PBEsol+DMFT predicts that VCo3Al2 (No. 123) (-2.4% uniaxial strain along [001]) has a calculated band gap of 0.0 eV. HISS predicts that WVMo2S8 (P-6m2) (on the lattice of WHfMo2S8) has a calculated band gap of 0.0 eV. HSE gives NaH3N3C3O3Cl (No. 160) (-1.5% biaxial strain in the (0001) plane) a calculated band gap of 6.5 eV. r²SCAN+D3(BJ) gives K3RbPd2O4 (No. 8) a calculated band gap of 1.7 eV. revM11 gives BaLiN (I4mm) a calculated band gap of 6.2 eV. HSE gives BaMgPt2In (No. 22) a calculated band gap of 0.0 eV. B3LYP predicts that CsMgBr3 (No. 194) (on the lattice of CsMgI3) has a calculated band gap of 5.1 eV. GW (G₀W₀@HSE06) predicts that W2CrSe4Te2 (No. 156) (-3.6% uniaxial strain along [0001]) (remark: not the ground state; doubtful: the differences between the cells may be largely numerical noise or rounding) has a calculated band gap of 1.0 eV. mBEEF predicts that SrIrCuZn (No. 160) has a calculated band gap of 0.0 eV. r²SCAN predicts that TiV2Ru (No. 216) (at 6 GPa) has a calculated band gap of 0.0 eV. GW (G₀W₀@PBEsol) gives Na3Ag2AuF6 (No. 12) a calculated band gap of 3.9 eV. rev-vdW-DF2 predicts that Ag2ZnSiSSe3 (No. 8) (-2.4% biaxial strain in the (100) plane, other dimensions held) has a calculated band gap of 0.6 eV.